First-principles data

1. monoclinic yttrium oxyorthogermanate [#15]: DFT-HSE06 κL along the highest-κL direction (BTE, HSE06, 300 K) 3.46 W/(m K)
2. monoclinic zinc phosphorus trisulfide [#12]: r2SCAN+rVV10 average volume per atom 20 Å3/atom
3. γ′-gallium selenide: HSE06+D3 theoretical VBM–CBM gap 1.7 eV; vs measured: GaSe (layered): band gap 2.05 eV
4. rhombohedral TlYSe₂ [#166]: r2SCAN+rVV10 G 27 GPa, modulus of elasticity 67 GPa